DFT results

## C6H5N3O4 [P-1]
r2SCAN+rVV10 results
nearest neighbours (H–N): 1.02 Å
nearest neighbours (C–H): 1.08 Å
nearest neighbours (O–N): 1.22 Å
nearest neighbours (C–C): 1.38 Å

## CaPd5Ge2 [Immm]
r²SCAN results
nearest neighbours (Pd–Ge): 2.42 Å
nearest neighbours (Ca–Ge): 3.19 Å

## C20H22CuO4 [P-1]
r2SCAN+rVV10 results
nearest neighbours (H–C): 1.08 Å
nearest neighbours (C–O): 1.29 Å
nearest neighbours (C–C): 1.39 Å
nearest neighbours (Cu–O): 1.91 Å

## Sr2Ir3Al9 [Cmcm]
r²SCAN results
nearest neighbours (Ir–Al): 2.56 Å
nearest neighbours (Sr–Al): 3.12 Å

## Ga2ZrI4Br2 [C2/m]
r2SCAN+rVV10 results
nearest neighbours (Zr–Br): 2.60 Å
nearest neighbours (Zr–I): 2.87 Å
nearest neighbours (Ga–I): 3.07 Å

## NpNbO4 [C2/c]
r²SCAN results
nearest neighbours (Nb–O): 1.87 Å
nearest neighbours (Np–O): 2.40 Å

## RbTlRhF6 [P312]
r²SCAN results
nearest neighbours (Rh–F): 1.94 Å
nearest neighbours (Tl–F): 2.59 Å
nearest neighbours (Rb–F): 2.83 Å

## Cu2GaSe3 [Imm2]
r²SCAN results
nearest neighbours (Cu–Se): 2.37 Å
nearest neighbours (Ga–Se): 2.41 Å

## Cu5Au2Al2 [C2/m]
r²SCAN results
nearest neighbours (Cu–Cu): 2.39 Å
nearest neighbours (Cu–Al): 2.45 Å
nearest neighbours (Cu–Au): 2.57 Å

## Cs3InSe3 [C2/m]
r2SCAN+rVV10 results
nearest neighbours (In–Se): 2.55 Å
nearest neighbours (Cs–Se): 3.47 Å

## Eu4Ge4O11 [Cmm2]
r²SCAN results
nearest neighbours (Ge–O): 1.85 Å
nearest neighbours (Eu–O): 2.47 Å

## Mg6AuSn [P4/mmm]
r²SCAN results
nearest neighbours (Mg–Au): 2.98 Å
nearest neighbours (Mg–Mg): 2.98 Å
nearest neighbours (Mg–Sn): 3.06 Å

## SrRhAg [Imma]
r²SCAN results
nearest neighbours (Ag–Ag): 2.79 Å
nearest neighbours (Rh–Ag): 2.80 Å
nearest neighbours (Sr–Rh): 3.23 Å

## TiRhIr6 [Fm-3m]
r²SCAN results
nearest neighbours (Ir–Ir): 2.72 Å
nearest neighbours (Rh–Ir): 2.72 Å
nearest neighbours (Ti–Ir): 2.72 Å

## CaPd6Sn4 [P-6m2]
r²SCAN results
nearest neighbours (Pd–Sn): 2.62 Å
nearest neighbours (Ca–Sn): 3.27 Å

## La5IrSb2 [Pnma]
r2SCAN+rVV10 results
nearest neighbours (La–Ir): 2.89 Å
nearest neighbours (La–Sb): 3.29 Å